Computed values

formula & space group & functional & formation energy [eV/atom] \\
\hline
Mg$_{3}$Hf$_{3}$NiPd$_{5}$ & Cmm2, no. 35 & r2SCAN meta-GGA & -0.63 \\